formula & symmetry & case & theory & remark & relative energy taking the P3m1 atomic ordering with 22% unlike-species pairs as zero [meV/atom] \\
\hline
trigonal Mo$_{2}$STe$_{3}$ & P$\bar{3}$m1, no. 164 & P3m1-type order, 14% pairs of dissimilar atoms & PET-MAD-S 1.6 (machine-learned potential) & doubtful: it includes the strain energy of another functional's geometry & -1.259 \\